PbSe0.257Po0.743 (Fm-3m), random solid solution by HSE -> calculated band-gap bowing -0.52 eV
Bi1.722In0.278Se3 (R-3m), random solid solution by HSE -> calculated band-gap bowing -1.70 eV